Computed values

According to r2SCAN, intermetallic ScPd$_{4}$In in C2/m, no. 12 has a minimum Sc–Pd interatomic distance of 2.74 Å and a minimum Pd–In interatomic distance of 2.77 Å.
According to r2SCAN, intermetallic SrRhAl$_{9}$ in P6$_{3}$/mmc, no. 194 has a mean interband ε″ (800–2500 nm) of 48.